First-principles data

At the r2SCAN+rVV10 on rescaled r2SCAN geometries level, interstitial S in Pt (Fm-3m) (under 1 bar of S2, if no compound forms) (remark: not checked against measurements; run without spin, though r2SCAN would give the crystal moments; the small cell strains the interstitial, raising its energy) shows a log10 of the solubility in S atoms per host atom (100 °C) of -30.1, a log10 of the solubility in S atoms per host atom (400 °C) of -18.9 and a log10 of the solubility in S atoms per host atom (800 °C) of -13.7.
At the PBEsol on rescaled r2SCAN geometries level, interstitial S in TiSi2 (Cmcm) (under 1 bar of S2, if no compound forms) (remark: not checked against measurements) shows a log10 of the solubility in S atoms per host atom (100 °C) of -56.6, a log10 of the solubility in S atoms per host atom (400 °C) of -33.6 and a log10 of the solubility in S atoms per host atom (800 °C) of -22.9.
At the r2SCAN on rescaled RPBE geometries level, a S_i center in hexagonal Co (P63/mmc) (FM, p_H2S = p_H2 = 1 bar, compound phases excluded) (remark: not checked against measurements; this functional tends to overestimate metals' moments) shows a log10 of the solubility in S atoms per host atom (100 °C) of -41.7, a log10 of the solubility in S atoms per host atom (400 °C) of -24.0 and a log10 of the solubility in S atoms per host atom (800 °C) of -15.7.
At the RPBE on rescaled r2SCAN geometries level, a S_i center in hexagonal vanadium silicide (VSi2) (P6222) (p(H2S) = p(H2) = 1 bar, assuming no compound formation) (remark: not checked against measurements) shows a log10 of the solubility in S atoms per host atom (100 °C) of -78.6, a log10 of the solubility in S atoms per host atom (400 °C) of -45.0 and a log10 of the solubility in S atoms per host atom (800 °C) of -29.3.